Calculated properties

With GGA-PBEsol, we obtain for rocksalt MgO ((111) film at +1% biaxial strain, space group R-3m) (remark: not checked against measurements) an energy cost of straining the stress-free cell of 4.5 meV per formula unit and a mean biaxial stress (negative if compressive) of 3.8 GPa.